{"compound": "amorphous Al2O3 with 7.2 OH per nm²", "system": "SiH3Cl adsorbed, 1.11 nm² cell", "method": "transition-state theory on HSE06-D3(BJ)//r2SCAN+rVV10", "remark": "not checked against measurements; includes a surface proton's move; one patch of a glass that a learned potential made; the slab has a lower form", "Arrhenius activation energy of molecular desorption (250 °C) [eV]": 1.02, "log10 of the rate constant of molecular desorption in s⁻¹ (150 °C)": 4.8, "log10 of the rate constant of molecular desorption in s⁻¹ (250 °C)": 7.2, "log10 of the rate constant of molecular desorption in s⁻¹ (350 °C)": 8.7, "log10 of the rate constant of molecular desorption in s⁻¹ (450 °C)": 9.8}
{"compound": "methylated amorphous SiO₂ as a model for SiOCH, with 2.8 Si–CH₃ nm⁻² and 1.4 OH nm⁻²", "system": "phenol adsorbed, 1.45 nm² cell", "method": "transition-state theory on ωB97M-V//r2SCAN+rVV10", "remark": "not checked against measurements; one patch of a glass that a learned potential made; the slab may have a lower form", "Arrhenius activation energy of molecular desorption (250 °C) [eV]": 0.78, "log10 of the rate constant of molecular desorption in s⁻¹ (150 °C)": 8.2, "log10 of the rate constant of molecular desorption in s⁻¹ (250 °C)": 10.0, "log10 of the rate constant of molecular desorption in s⁻¹ (350 °C)": 11.2, "log10 of the rate constant of molecular desorption in s⁻¹ (450 °C)": 12.0}
{"compound": "W(110) (clean surface)", "system": "(cyclopentadienyl)tris(dimethylamido)hafnium adsorbed on a full inhibitor layer of 1,2,4-triazole (bound by triazole → C2H3N3*; 2.7 per nm²), less one molecule per cell,, 1.48 nm² cell", "method": "transition-state theory on optB88-vdW//r2SCAN+rVV10", "remark": "not checked against measurements; with estimated vibrations", "Arrhenius activation energy of molecular desorption (250 °C) [eV]": 2.16, "log10 of the rate constant of molecular desorption in s⁻¹ (150 °C)": -1.7, "log10 of the rate constant of molecular desorption in s⁻¹ (250 °C)": 3.2, "log10 of the rate constant of molecular desorption in s⁻¹ (350 °C)": 6.5}
{"compound": "bare Ru(0001)", "system": "HfCl4 adsorbed on a full inhibitor layer of trichloro(propyl)silane (bound by Si(nPr)Cl3 → SiC3H7Cl* + 2 Cl*; 1.3 per nm²), 1.57 nm² cell", "method": "transition-state theory on r2SCAN+rVV10", "remark": "not checked against measurements; the inhibitors move aside, over an unknown barrier; with estimated vibrations", "Arrhenius activation energy of molecular desorption (250 °C) [eV]": 2.35, "log10 of the prefactor of molecular desorption in s⁻¹ (250 °C)": 17.6, "log10 of the rate constant of molecular desorption in s⁻¹ (150 °C)": -10.4, "log10 of the rate constant of molecular desorption in s⁻¹ (250 °C)": -5.0, "log10 of the rate constant of molecular desorption in s⁻¹ (350 °C)": -1.4}
{"compound": "amorphous Si₃N₄ film surface with NH₂ and NH site densities of 4.3 and 4.3 nm⁻², respectively", "system": "MoCl5 adsorbed on a full inhibitor layer of pinacolborane (bound by HBpin + H* → BC6H12O2* + H2; 1.7 per nm²), 1.16 nm² cell", "method": "transition-state theory on HSE06-D3(BJ)//r2SCAN+rVV10", "remark": "not checked against measurements; its electronic state is in doubt; one patch of a glass that a learned potential made; the slab has a lower form; with estimated vibrations", "Arrhenius activation energy of molecular desorption (400 °C) [eV]": 0.64, "log10 of the rate constant of molecular desorption in s⁻¹ (250 °C)": 10.4, "log10 of the rate constant of molecular desorption in s⁻¹ (400 °C)": 11.8, "log10 of the rate constant of molecular desorption in s⁻¹ (550 °C)": 12.6}
{"compound": "amorphous HfO2 with 6.7 OH per nm²", "system": "(cyclopentadienyl)tris(dimethylamido)hafnium adsorbed on a full inhibitor layer of butanethiol (bound by BuSH + OH* → C4H9S* + H2O; 3.3 per nm²), less one molecule per cell,, 1.19 nm² cell", "method": "transition-state theory on HSE06-D3(BJ)//r2SCAN+rVV10", "remark": "not checked against measurements; one patch of a glass that a learned potential made; with estimated vibrations", "Arrhenius activation energy of molecular desorption (250 °C) [eV]": 0.79, "log10 of the rate constant of molecular desorption in s⁻¹ (150 °C)": 9.7, "log10 of the rate constant of molecular desorption in s⁻¹ (250 °C)": 11.5, "log10 of the rate constant of molecular desorption in s⁻¹ (350 °C)": 12.7}